A complex of substitutional Mg on the Hf site and substitutional F on the O site (MgHf–FO) in HZO [Pc] (polar orthorhombic phase, Hf and Zr in alternate (001) planes, charge 0, spin 1/2, on the O site with 1 Hf and 2 Zr at a mean 2.11 Å, about C1 symmetry, nucleus: O with 1 Hf at 2.00 Å, 1 Zr at 2.10 Å and 1 Mg at 2.16 Å, 2.63 Å from the atom with the most spin) was studied in DD-PBE0 on HSE06 geometries (remark: this charge is never the stable one), where its isotropic ¹⁷O hyperfine coupling a equals -9.94 MHz, its axial ¹⁷O hyperfine coupling b (A∥ = a + 2b) equals -9.62 MHz, its quadrupole coupling eQVzz/h of ¹⁷O equals -1.06 MHz and its net spin on the atom (in its Voronoi cell) equals 0.055 electrons.